First-principles data

Within PBEsol, the band of the Si-O stretch of OH bonded to Hf and Si (one mode per cell) at the reacting site before the step O-HfBr3* + NH3 → O-HfBr2(NH2)* + HBr (earlier: HfBr4 binds at O-H and loses Br as HBr) on α-cristobalite SiO2(101) with 4.9 single silanols per nm² (1.6 nm² cell) (remark: not checked against measurements; less sure, as it couples to atoms that were held) is found to have an IR intensity per cell with the field normal to the surface of 44 km/mol.